Computed values

The reaction [C4H9S]* + Mo(NMe2)4 → NMe2* + [C4H9S]Mo(NMe2)3 (Mo(NMe2)4 = tetrakis(dimethylamido)molybdenum) at a full inhibitor layer of butanethiol (bound by BuSH → C4H9S* + ½ H2; 5.6 per nm²) on clean TiN(100) surface (1.78 nm² cell, gas at 10 Pa) was studied in transition-state theory on rev-vdW-DF2//r²SCAN+rVV10 (remark: not checked against measurements; from a constrained structure, not a true saddle; its electronic state is in doubt; the reference layer relaxed to a lower form; with estimated vibrations), where its log10 of the rate constant of the reaction from the adsorbed state in s⁻¹ (250 °C) equals -64.8.
Within transition-state theory on rev-vdW-DF2//r²SCAN+rVV10, the reaction HfCp(NMe2)3 → Hf(C5H5)(NMe2)2* + NMe2* (HfCp(NMe2)3 = (cyclopentadienyl)tris(dimethylamido)hafnium) at a full inhibitor layer of butylamine (bound by BuNH2 → C4H10N* + ½ H2; 6.1 per nm²) on bare W(110) (1.48 nm² cell, gas at 10 Pa) (remark: not checked against measurements; a surface atom is drawn up, over an unknown barrier; from a constrained structure, not a true saddle; with estimated vibrations) is found to have a log10 of the rate constant of the reaction from the adsorbed state in s⁻¹ (250 °C) of -95.6.
Within transition-state theory on optB88-vdW//r²SCAN+rVV10, the reaction Ru(tmm)(CO)3 → Ru(tmm)(CO)2* + CO (Ru(tmm)(CO)3 = tricarbonyl(trimethylenemethane)ruthenium) on dried amorphous SiO2 surface exposing strained Si sites (free OH density 1.4 nm⁻²) (1.45 nm² cell, gas at 10 Pa) (remark: r2SCAN+rVV10 missed its lab check on sticking probabilities; a lower path may exist; one patch of a glass that a learned potential made; the slab has a lower form; with estimated vibrations) is found to have a log10 of the rate constant of the reaction from the adsorbed state in s⁻¹ (250 °C) of -4.8.
Within transition-state theory on optB88-vdW//r²SCAN+rVV10, the reaction Hf(OtBu)4 → Hf(OtBu)3* + OtBu* (Hf(OtBu)4 = tetrakis(tert-butoxo)hafnium) at a full inhibitor layer of bis(dimethylamino)dimethylsilane (bound by SiMe2(NMe2)2 → SiC6H17N2* + ½ H2; 1.9 per nm²), less one molecule per cell, on bare Ru(0001) slab (1.57 nm² cell, gas at 10 Pa) (remark: not checked against measurements; with estimated vibrations) is found to have a log10 of the rate constant of the reaction from the adsorbed state in s⁻¹ (250 °C) of -16.6.
The reaction Hf(NMe2)4 → Hf(NMe2)3* + NMe2* (with further changes of bonds; Hf(NMe2)4 = tetrakis(dimethylamido)hafnium) on hydroxylated monoclinic HfO2(-111), with 2.3 terminal OH and 2.3 bridging OH per nm² (1.31 nm² cell, gas at 10 Pa) was studied in transition-state theory on HSE06-D3(BJ)//r²SCAN+rVV10 (remark: r2SCAN+rVV10 missed its lab check on sticking probabilities; with estimated vibrations), where its log10 of the rate constant of the reaction from the adsorbed state in s⁻¹ (250 °C) equals 5.2.
The reaction Si-H* + HfCp2Cl2 → Si-Hf(C5H5)Cl2* + CpH (HfCp2Cl2 = dichlorobis(cyclopentadienyl)hafnium) on Si(100)-(2×1):H with one H per dimer atom (1.18 nm² cell, gas at 10 Pa) was studied in transition-state theory on ωB97M-V//r²SCAN+rVV10 (remark: r2SCAN+rVV10 missed its lab check on sticking probabilities; with estimated vibrations), where its log10 of the rate constant of the reaction from the adsorbed state in s⁻¹ (250 °C) equals -11.0.
Within transition-state theory on rev-vdW-DF2//r²SCAN+rVV10, the reaction [C4H9S]* + SiH3(NiPr2) → NiPr2* + [C4H9S]SiH3 (SiH3(NiPr2) = (diisopropylamino)silane) at a full inhibitor layer of butanethiol (bound by BuSH → C4H9S* + ½ H2; 5.9 per nm²) on bare Mo(110) slab (1.54 nm² cell, gas at 10 Pa) (remark: not checked against measurements; from a constrained structure, not a true saddle; with estimated vibrations) is found to have a log10 of the rate constant of the reaction from the adsorbed state in s⁻¹ (250 °C) of -59.9.
The reaction SiH3(NiPr2) → C6H16NSi* + H* (by C-H scission; SiH3(NiPr2) = (diisopropylamino)silane) at a full inhibitor layer of aniline (bound by aniline → C6H6N* + ½ H2; 5.4 per nm²), less one molecule per cell, on bare Cu(111) slab (1.48 nm² cell, gas at 10 Pa) was studied in transition-state theory on optB88-vdW//r²SCAN+rVV10 (remark: not checked against measurements; with estimated vibrations), where its log10 of the rate constant of the reaction from the adsorbed state in s⁻¹ (250 °C) equals -13.5.
Within transition-state theory on ωB97M-V//r²SCAN+rVV10, the reaction AcOH → OAc* + H* (by O-H scission, opening one of the surface's Si-N bonds; AcOH = acetic acid) on β-Si3N4(0001) with 6.0 OH/nm² and 6.0 NH/nm² (1.50 nm² cell, gas at 10 Pa) (remark: r2SCAN+rVV10 missed its lab check on sticking probabilities; a higher saddle may lie on the way; a lower path may exist; the slab has a lower form; with estimated vibrations) is found to have a log10 of the rate constant of the reaction from the adsorbed state in s⁻¹ (250 °C) of -6.0.
The reaction Mo(MeCp)(CO)2(NO) → Mo(MeCp)(CO)(NO)* + CO (Mo(MeCp)(CO)2(NO) = dicarbonyl(methylcyclopentadienyl)(nitrosyl)molybdenum) at a full inhibitor layer of acetylacetone (enol) (bound by Hacac + OH* → C5H7O2* + H2O; 3.6 per nm²), less one molecule per cell, on amorphous Al2O3 surface with an OH density of 7.2 nm⁻² (1.11 nm² cell, gas at 10 Pa) was studied in transition-state theory on rev-vdW-DF2//r²SCAN+rVV10 (remark: not checked against measurements; one patch of a glass that a learned potential made; the slab has a lower form; with estimated vibrations), where its log10 of the rate constant of the reaction from the adsorbed state in s⁻¹ (250 °C) equals -10.4.
The reaction O-H* + MoCp2H2 → O-MoH2(C5H5)* + CpH (MoCp2H2 = bis(cyclopentadienyl)dihydridomolybdenum) on amorphous TiO2 with 4.1 OH per nm² (1.46 nm² cell, gas at 10 Pa) was studied in transition-state theory on HSE06-D3(BJ)//r²SCAN+rVV10 (remark: r2SCAN+rVV10 missed its lab check on sticking probabilities; a lower path may exist; one patch of a glass that a learned potential made; with estimated vibrations), where its log10 of the rate constant of the reaction from the adsorbed state in s⁻¹ (250 °C) equals -3.5.
Within transition-state theory on rev-vdW-DF2//r²SCAN+rVV10, the reaction O-H* + Ru(PhEt)(Et-chd) → O-Ru(PhEt)(Et-chd·H)* (Ru(PhEt)(Et-chd) = (1-ethyl-1,4-cyclohexadiene)(ethylbenzene)ruthenium) on hydroxylated monoclinic ZrO2 (-111) surface with a bridging OH density of 4.5 nm⁻² (1.33 nm² cell, gas at 10 Pa) (remark: this method missed its lab check on sticking probabilities; a lower path may exist; with estimated vibrations) is found to have a log10 of the rate constant of the reaction from the adsorbed state in s⁻¹ (250 °C) of -0.3.